Compound, System, Theory, Remark, Result
gaseous bis(1-dimethylamino-2-methyl-2-propoxo)nickel (Ni(dmamp)2), "C atom (bonded to O and 3 C; one of 2 alike), isolated molecule", r2SCAN on r2SCAN+rVV10 geometries, -, "ground-state Bader charge of C 0.67 e; final-state partial charge on C from Bader analysis, including the charge of the core hole -0.47 e"
the gas-phase dissociative electron attachment e⁻ + Hf(O)H → HfH⁻ + O, -, ωB97M-V//ωB97X-D3(BJ), not checked against measurements, 0 K thermochemical threshold energy 7.39 eV
amorphous InGaZnO4 of low density (5.53 g/cm³), "O atom (bonded to 1 In, 1 Ga and 1 Zn at 1.85 to 2.14 Å), defect-free, quenched sample 3", HSE06 on r2SCAN geometries, such values missed their lab check; a learned potential made the glass, electric quadrupole coupling constant C_Q of the O-17 nucleus 5.47 MHz
polar Pca21 HfO2 containing 12.5 Al atoms per 100 cation sites and 3.12 compensating vacancies per 100 O sites (dopants successively filling adjacent cation sheets normal to [001]), "stress-free, Hf28Al4O62 cell, uniform polarization reversal with the polar and spacer layers swapping roles", LDA, the same calculation in r2SCAN+rVV10 missed its lab check; real films switch at far lower fields, "intrinsic Ec from the steepest slope of the path (forward) 9.1 MV/cm; intrinsic switching field from the maximum slope of the energy path, backward 4.3 MV/cm"